Task: estimate the vdW-DF2 result for HNEt2 adsorbed on bare CoSi2(111), ending in a Si-Co-Si trilayer (coverage 0.91 per nm², intact) (remark: not checked against measurements).
Answer: adsorption energy (negative if bound) -0.83 eV

Q: What does DFT-r2SCAN give for an extra Zn atom in organosilicate glass (SiCOH) with one methyl group to three Si (charge 0, mean over cells' lowest sites) (remark: the glass is a bond-switching model)?
A: The Bader charge of Zn is 0.07 e and the net spin moment is 0 μB.

Q: What does optB88-vdW//rev-vdW-DF2 give for the reaction COH* → OH* + C* on Al-terminated Al3Ti(110) (remark: the same calculation in rev-vdW-DF2 missed its lab check)?
A: The activation barrier from the adsorbed reactant is 0.33 eV.

Task: estimate the DFT (LDA) result for Pca2₁ HfO2 with In on 6.25% and Ta on 6.25% of the cation sites (stress-free, one quasi-random Hf28In2Ta2O64 cell) (remark: not checked against measurements).
Answer: mean optical permittivity 5.22

Task: estimate the HSE06//r²SCAN+rVV10 result for Cl/GaAs(110) with 8.9 Cl atoms nm⁻² adsorbed on the originally clean surface (1.35 nm² cell) (remark: a rebuilt layer, which a real surface needn't reach; r2SCAN+rVV10 missed its lab check on level shifts).
Answer: highest occupied level of the slab (relative to vacuum) -6.40 eV and lowest unoccupied level of the slab (relative to vacuum) -4.69 eV

Q: What does DFT-r2SCAN give for hcp Ru(10-10) with one adsorbed Ru atom per cell (cut with its top layer 0.78 Å above the next, 92 Å² surface cell)?
A: The mean Ru-Ru bond length between added atoms and the substrate is 2.51 Å.

Task: estimate the HSE06//r²SCAN+rVV10 result for the reaction HCl(g) → HCl(surface, split or whole) on AlN(10-10), with one NH2 on each top Al and one H on each top N, after adsorbing 4.3 HCl per nm² (0.93 nm² cell) (remark: not checked against measurements).
Answer: mean reaction energy (from zero up to this coverage) -1.25 eV and mean reaction energy (from 2.2 per nm² up to this coverage) -1.08 eV

Task: estimate the HSE06-D3(BJ)//r²SCAN+rVV10 result for the reaction Hf(NMe2)4 → Hf(NMe2)3* + NMe2* (Hf(NMe2)4 = tetrakis(dimethylamido)hafnium) at a full inhibitor layer of acetic acid (bound by AcOH + OH* → C2H3O2* + H2O; 4.1 per nm²) on amorphous MoO3 with 4.1 OH per nm² (a model of molybdenum's native oxide) (1.46 nm² cell) (remark: not checked against measurements; a lower path may exist; a structure isn't fully relaxed; from a constrained structure, not a true saddle; one patch of a glass that a learned potential made; other bonds change too; the reference layer relaxed to a lower form).
Answer: transition-state energy (relative to the separated reactants) -0.61 eV and shift of the transition-state energy by the inhibitor (inhibited less uninhibited surface, each at its best site) 0.20 eV

Q: What does a collision-limit estimate on ωB97M(2)//PBE0-D3(BJ) give for the gas-phase reaction Te(NEt2)2 → Te(NEt2) + NEt2 (remark: not checked against measurements)?
A: The log10 of an upper bound on the high-pressure rate constant in s⁻¹ (200 °C) is 1.0, the log10 of an upper bound on the high-pressure rate constant in s⁻¹ (300 °C) is 4.4 and the log10 of an upper bound on the high-pressure rate constant in s⁻¹ (400 °C) is 6.7.

Task: estimate the rev-vdW-DF2//r²SCAN+rVV10 result for the reaction Hf(CH3)* + 3 F* → HfF3(CH3)(g) at the added Hf atom (originally bonded to 6 F) on HfF4(100) with one added HfF4 unit (1.52 nm² cell) (remark: not checked against measurements).
Answer: desorption energy of the etch product 1.27 eV

Task: estimate the PBEsol ΔSCF on r²SCAN+rVV10 geometries result for a C atom (in C7H9Ru; bonded to 2 H and 2 C) of the adsorbed product of the step O-H* + Ru(EtCp)(dmpd) → O-Ru(EtCp)* + Hdmpd (dmpd = 2,4-dimethylpentadienyl) on hydroxylated monoclinic HfO2(-111), with 2.3 terminal OH and 2.3 bridging OH per nm² (coverage 0.76 per nm²) (remark: its lab check passed, but had no case like this; the product may have lower forms).
Answer: core-level C 1s binding energy (from the vacuum level of the adsorbate-free surface, calibrated to one measured line) 290.27 eV

Q: What does HISS give for Cl interstitial in amorphous In-Ga-Zn-O (In:Ga:Zn = 2:2:1) (at a site where it rests at charge -1 as a chloride ion, with Cl bonded to In at 2.59 Å, In at 2.74 Å, Fermi level at the conduction band minimum, against ½Cl2) (remark: a learned potential made the glass; not checked against measurements; one site in one model)?
A: The formation energy (charge -1) is -2.01 eV.

Task: estimate the RPBE//r²SCAN+rVV10 result for the etch step (*Ge)2GeBr2 + HBr(g) → (*Ge)GeBr3 + *GeH (HBr breaking the Ge-Ge back bond; once the site has reacted with 1 Br2) on Br-terminated Ge(111) with one Br per top-layer Ge atom (1.25 nm² cell) (remark: not checked against measurements; an adsorbed atom starts beneath the surface; includes the strain of a crowded layer; other bonds change too).
Answer: reaction energy (from the separated reactants to the product) -2.36 eV

Task: estimate the B2GP-PLYP-D3(BJ)//ωB97X-D3(BJ) result for the gas-phase dissociative ionization e⁻ + InMe3(NCMe) → InMe2(NCMe) + CH3⁺ + 2 e⁻ (NCMe: acetonitrile) (remark: not checked against measurements).
Answer: thermochemical threshold energy at 0 K 12.53 eV

Task: estimate the rev-vdW-DF2 on r²SCAN+rVV10 geometries result for one Cl2 molecule in amorphous SiOCN with 11 at.% H (Si40O40N18C10H14 model) (at one cell's bottleneck, in a ring of 11 Si, 1 C, 3 N and 7 O atoms, centred 2.12 Å from the nearest atom of the undisturbed glass, closest contact Cl to H 2.46 Å) (remark: not checked against measurements; the glass is a bond-switching model; for the intact gas, which may also react with the glass).
Answer: barrier to permeation (highest point of the easiest path through the glass, relative to the free gas) 0.46 eV and barrier to diffusion (highest point of the easiest path through the glass, relative to the lowest site) 1.15 eV

Q: What does HSE06//r²SCAN+rVV10 give for hydroxylated h-La2O3(0001) (rearranged, surface OH) after OH → F substitution at 10.0 nm⁻² (1.20 nm² cell) (remark: a rebuilt layer, which a real surface needn't reach)?
A: The highest occupied level of the slab's upper half (relative to vacuum) is -6.72 eV and the lowest unoccupied level of the slab's upper half (relative to vacuum) is -1.35 eV.